Computed values

We ran PBEsol on HSE06 geometries on the Cl(O)–N(O) center in sapphire (aluminum oxide) (charge +1, spin 1/2, about C1 symmetry, nucleus: Cl with 4 Al at 2.15 to 2.32 Å, part of the defect, 2.61 Å from the atom with the most spin) and found that its quadrupole coupling eQVzz/h of ³⁵Cl is 13.7 MHz and its net spin on the atom (in its Voronoi cell) is 0.067 electrons. When the B(C)–Cl(C) center in 4H-silicon carbide (No. 186) (4H polytype, charge -1, spin 1/2, on the hexagonal site of C and the quasi-cubic site of C, about C1 symmetry, nucleus: Cl with 3 Si at 2.20 to 2.45 Å, part of the defect, 2.45 Å from the atom with the most spin) is calculated with PBEsol on HSE06 geometries, the quadrupole coupling eQVzz/h of ³⁵Cl is 16.1 MHz and the net spin on the atom (in its Voronoi cell) is 0.017 electrons.